Simulation summary

Randomly placed Cl atoms on N sites in TaN (space group Fm-3m) (2.9 per 100 lattice sites, or 6% of the N sites, atoms at rest, averaged over directions) was studied in LDA + Kubo-Greenwood on PBEsol geometries (remark: not checked against measurements; may be somewhat high, as the method gives the perfect crystal a resistivity too; the perfect host distorts too; part may come from the host's own distortion), where its electrical resistivity in the T → 0 limit equals 69.0 μΩ cm and its residual resistivity per unit defect concentration equals 24 μΩ cm per % of sites.
Within LDA + Kubo-Greenwood on PBEsol geometries, a-TaC (rapidly cooled from the melt, vibrations excluded) (remark: the same calculation in r2SCAN missed its lab check on glasses; some light atoms bonded to each other; a learned potential made the glass) is found to have a resistivity at 0 K of 209 μΩ cm.
Within LDA + Kubo-Greenwood on PBEsol geometries, randomly placed Pt vacancies in PtSi (space group Pnma) (6.0 per 100 lattice sites, or 12% of the Pt sites, atoms at rest, averaged over directions) (remark: not checked against measurements; the perfect host distorts too; part may come from the host's own distortion) is found to have an electrical resistivity in the T → 0 limit of 139 μΩ cm and a residual resistivity per unit defect concentration of 23 μΩ cm per % of sites.
Within PBEsol + Kubo-Greenwood, chemical (antisite) disorder in orthorhombic titanium monosilicide (space group Pnma, no. 62) (long-range order parameter S = 0.50, with 1 fully ordered and 0 fully disordered, static lattice, directionally averaged) (remark: not checked against measurements; run without spin, though such a defect may be magnetic; the lattice partly rebuilt itself on relaxing; a cell changed shape, which a film might not allow) is found to have an electrical resistivity in the T → 0 limit of 187 μΩ cm.
Within r2SCAN + Kubo-Greenwood on PBEsol geometries, randomly distributed C interstitials in cubic molybdenum (space group Im3̄m, no. 229) (c = 3.0/100 per lattice site, no phonons, direction-averaged) (remark: not checked against measurements) is found to have an electrical resistivity in the T → 0 limit of 18.6 μΩ cm and a residual resistivity per unit defect concentration of 6.2 μΩ cm per % of sites.
Within PBEsol + Kubo-Greenwood, random vacancies on the Al sublattice of cubic rhodium aluminide (space group Pm3̄m, no. 221) (11.8 defects per 100 lattice sites, i.e. 24% of the Al sublattice, static lattice, directionally averaged) (remark: not checked against measurements) is found to have an electrical resistivity in the T → 0 limit of 34.4 μΩ cm and a residual resistivity per unit defect concentration of 2.9 μΩ cm per % of sites.
Within PBEsol + Kubo-Greenwood, Si randomly substituted for Hf in orthorhombic hafnium monosilicide (space group Pnma, no. 62) (6.2 defects per 100 lattice sites, i.e. 12% of the Hf sublattice, static lattice, directionally averaged) (remark: not checked against measurements; spin-orbit coupling, which is left out, would probably raise it; many defects may have changed form on relaxing; not fully relaxed) is found to have an electrical resistivity in the T → 0 limit of 154 μΩ cm and a residual resistivity per unit defect concentration of 25 μΩ cm per % of sites.
Within LDA + Kubo-Greenwood on PBEsol geometries, Al randomly substituted for Ir in cubic IrAl (space group Pm3̄m, no. 221) (2.8 defects per 100 lattice sites, i.e. 6% of the Ir sublattice, static lattice, directionally averaged) (remark: not checked against measurements; over 15% unsure, as the sampled cells differ; the extrapolation to zero broadening is over 20% unsure; spin-orbit coupling, which is left out, would probably raise it) is found to have an electrical resistivity in the T → 0 limit of 46.0 μΩ cm and a residual resistivity per unit defect concentration of 16 μΩ cm per % of sites.
Within PBEsol + Kubo-Greenwood, randomly placed N vacancies in TiN (space group Fm-3m) (2.9 per 100 lattice sites, or 6% of the N sites, atoms at rest, averaged over directions) (remark: not checked against measurements) is found to have an electrical resistivity in the T → 0 limit of 42.5 μΩ cm and a residual resistivity per unit defect concentration of 15 μΩ cm per % of sites.
Random vacancies on the Ti sublattice of cubic titanium monocarbide (space group Fm3̄m, no. 225) (2.9 defects per 100 lattice sites, i.e. 6% of the Ti sublattice, static lattice, directionally averaged) was studied in r2SCAN + Kubo-Greenwood on PBEsol geometries (remark: not checked against measurements), where its electrical resistivity in the T → 0 limit equals 90.5 μΩ cm and its residual resistivity per unit defect concentration equals 31 μΩ cm per % of sites.
Within PBEsol + Kubo-Greenwood, randomly placed Si atoms on Ti sites in TiSi2 (space group Fddd) (6.2 per 100 lattice sites, or 19% of the Ti sites, atoms at rest, averaged over directions) (remark: not checked against measurements; many defects may have changed form on relaxing) is found to have an electrical resistivity in the T → 0 limit of 102 μΩ cm and a residual resistivity per unit defect concentration of 16 μΩ cm per % of sites.
Al randomly substituted for Ti in hexagonal titanium (space group P6₃/mmc, no. 194) (c = 12.0/100 per lattice site, no phonons, direction-averaged) was studied in PBEsol + Kubo-Greenwood (remark: not checked against measurements), where its electrical resistivity in the T → 0 limit equals 136 μΩ cm and its residual resistivity per unit defect concentration equals 11 μΩ cm per % of sites.
Randomly distributed O interstitials in hexagonal tantalum disilicide (space group P6₂22, no. 180) (c = 3.2/100 per lattice site, no phonons, direction-averaged) was studied in r2SCAN + Kubo-Greenwood on PBEsol geometries (remark: not checked against measurements; the interstitials may not be on their most stable site; another site could change it twofold or more), where its electrical resistivity in the T → 0 limit equals 120 μΩ cm and its residual resistivity per unit defect concentration equals 38 μΩ cm per % of sites.
Chemical (antisite) disorder in tetragonal tantalum trialuminide (space group I4/mmm, no. 139) (tetragonal D0_22, chemical long-range order 0.75 (ordered: 1, random: 0), frozen lattice, mean over directions) was studied in r2SCAN + Kubo-Greenwood on PBEsol geometries (remark: not checked against measurements; may be somewhat high, as the method gives the perfect crystal a resistivity too; the host has few or slow carriers, so it may be off severalfold; spin-orbit coupling, which is left out, would probably raise it), where its electrical resistivity in the T → 0 limit equals 219 μΩ cm.
Within r2SCAN + Kubo-Greenwood on PBEsol geometries, Ni randomly substituted for Al in cubic nickel monoaluminide (space group Pm3̄m, no. 221) (11.8 defects per 100 lattice sites, i.e. 24% of the Al sublattice, static lattice, directionally averaged) (remark: not checked against measurements; a cell changed shape, which a film might not allow) is found to have an electrical resistivity in the T → 0 limit of 36.3 μΩ cm and a residual resistivity per unit defect concentration of 3.1 μΩ cm per % of sites.
Si randomly substituted for Zr in orthorhombic zirconium disilicide (space group Cmcm, no. 63) (2.9 defects per 100 lattice sites, i.e. 9% of the Zr sublattice, static lattice, directionally averaged) was studied in PBEsol + Kubo-Greenwood (remark: not checked against measurements; many defects may have changed form on relaxing), where its electrical resistivity in the T → 0 limit equals 99.9 μΩ cm and its residual resistivity per unit defect concentration equals 34 μΩ cm per % of sites.